We ran HSE06 on Ti₃W(PO₄)₆ [#146] and found that its calculated smallest valence-to-conduction band separation at the same k-point is 3.99 eV, its calculated band gap in the presence of spin-orbit coupling is 3.86 eV and its calculated direct band gap with SOC is 3.86 eV.
We ran HSE06 on Co₄SnS₈ [#216] and found that its calculated smallest valence-to-conduction band separation at the same k-point is 1.44 eV, its calculated band gap in the presence of spin-orbit coupling is 1.40 eV and its calculated direct band gap with SOC is 1.40 eV.
We ran HSE06 on C6H11N2O4P [C2221] and found that its calculated smallest valence-to-conduction band separation at the same k-point is 6.33 eV and its calculated band gap in the presence of spin-orbit coupling is 6.26 eV.
When C₁₆H₁₇IN₂O₃ [#2] is calculated with r²SCAN+rVV10, the calculated smallest valence-to-conduction band separation at the same k-point is 3.41 eV and the calculated band gap in the presence of spin-orbit coupling is 3.38 eV.
We ran HSE06 on NaMnP [#129] and found that its calculated smallest valence-to-conduction band separation at the same k-point is 2.13 eV.
When CrOF [#63] is calculated with HSE06, the calculated smallest valence-to-conduction band separation at the same k-point is 4.10 eV.
When AlVWO6 [P-31c] is calculated with HSE06, the calculated smallest valence-to-conduction band separation at the same k-point is 2.60 eV and the calculated band gap in the presence of spin-orbit coupling is 2.55 eV.
When K2NiF4-type Ca₂GeO₄ is calculated with HSE06, the calculated smallest valence-to-conduction band separation at the same k-point is 5.61 eV and the calculated band gap in the presence of spin-orbit coupling is 5.09 eV.
When Sr₅La₆Ta₄O₂₄ [#15] is calculated with r2SCAN, the calculated smallest valence-to-conduction band separation at the same k-point is 4.05 eV and the calculated band gap in the presence of spin-orbit coupling is 4.02 eV.
We ran HSE06 on Na₂Pb(BO₃)₂ [#148] and found that its calculated smallest valence-to-conduction band separation at the same k-point is 3.86 eV, its calculated band gap in the presence of spin-orbit coupling is 3.20 eV and its calculated direct band gap with SOC is 3.87 eV.
When MgV3O8 [Cm] is calculated with HSE06, the calculated smallest valence-to-conduction band separation at the same k-point is 1.94 eV.
We ran HSE06 on C₂₀H₁₄CdO₁₀ [#2] and found that its calculated smallest valence-to-conduction band separation at the same k-point is 3.57 eV and its calculated band gap in the presence of spin-orbit coupling is 3.53 eV.
We ran HSE06 on NaC₂N₃ [#14] and found that its calculated smallest valence-to-conduction band separation at the same k-point is 4.79 eV and its calculated band gap in the presence of spin-orbit coupling is 4.79 eV.
We ran HSE06 on PbCrTcO₆ [#149] and found that its calculated smallest valence-to-conduction band separation at the same k-point is 0.79 eV.
We ran HSE06 on CuGa₅O₈ [#216] and found that its calculated smallest valence-to-conduction band separation at the same k-point is 0.39 eV, its calculated band gap in the presence of spin-orbit coupling is 0.28 eV and its calculated direct band gap with SOC is 0.30 eV.
We ran HSE06 on C14H26CuO20S2 [P-1] and found that its calculated smallest valence-to-conduction band separation at the same k-point is 3.50 eV.
When C₁₄H₈Mn₂N₂O₁₀ [#14] is calculated with HSE06, the calculated smallest valence-to-conduction band separation at the same k-point is 2.71 eV.
When ordered CsGa₀.₅Al₀.₅Se₂ [#5] is calculated with HSE06, the calculated smallest valence-to-conduction band separation at the same k-point is 3.67 eV and the calculated band gap in the presence of spin-orbit coupling is 3.64 eV.
We ran r²SCAN+rVV10 on CsInIBr [#6] and found that its calculated smallest valence-to-conduction band separation at the same k-point is 2.24 eV and its calculated band gap in the presence of spin-orbit coupling is 1.82 eV.
When C₁₄H₁₄O₂Se₂ [#2] is calculated with HSE06, the calculated smallest valence-to-conduction band separation at the same k-point is 3.41 eV and the calculated band gap in the presence of spin-orbit coupling is 3.37 eV.
We ran HSE06 on NaSH [#11] and found that its calculated smallest valence-to-conduction band separation at the same k-point is 4.42 eV and its calculated band gap in the presence of spin-orbit coupling is 4.40 eV.
We ran r²SCAN+rVV10 on HgH₂SCl₂ [#36] and found that its calculated smallest valence-to-conduction band separation at the same k-point is 2.99 eV and its calculated band gap in the presence of spin-orbit coupling is 2.76 eV.
We ran HSE06 on CsK₂OCl [#123] and found that its calculated smallest valence-to-conduction band separation at the same k-point is 1.74 eV and its calculated band gap in the presence of spin-orbit coupling is 1.74 eV.
We ran r2SCAN on NdEuCuS3 [Pnma] (remark: 4f levels left out) and found that its calculated smallest valence-to-conduction band separation at the same k-point is 0.11 eV.
When ordered IrSBr₀.₅Cl₀.₅ [#25] is calculated with HSE06, the calculated smallest valence-to-conduction band separation at the same k-point is 1.17 eV, the calculated band gap in the presence of spin-orbit coupling is 1.26 eV and the calculated direct band gap with SOC is 1.33 eV.
When NaCeCu₂Cl₈ [#2] is calculated with HSE06, the calculated smallest valence-to-conduction band separation at the same k-point is 0.93 eV.
We ran HSE06 on Rb2KWS4 [I-4] and found that its calculated smallest valence-to-conduction band separation at the same k-point is 1.05 eV.
We ran HSE06 on ordered Cs₁.₅K₀.₅CuAs [#6] and found that its calculated smallest valence-to-conduction band separation at the same k-point is 1.62 eV and its calculated band gap in the presence of spin-orbit coupling is 1.54 eV.
When LiBiCoF6 [P-31c] is calculated with HSE06, the calculated smallest valence-to-conduction band separation at the same k-point is 5.06 eV and the calculated band gap in the presence of spin-orbit coupling is 4.54 eV.
When Li₂MgPuS₄ [#10] is calculated with r2SCAN, the calculated smallest valence-to-conduction band separation at the same k-point is 0.99 eV and the calculated band gap in the presence of spin-orbit coupling is 0.84 eV.
When C₂H₁₀Br₂N₄OS₂ [#13] is calculated with HSE06, the calculated smallest valence-to-conduction band separation at the same k-point is 4.50 eV and the calculated band gap in the presence of spin-orbit coupling is 4.39 eV.
We ran HSE06 on LiTb₂CuO₂Se₂ [#115] (remark: 4f levels left out) and found that its calculated smallest valence-to-conduction band separation at the same k-point is 2.94 eV.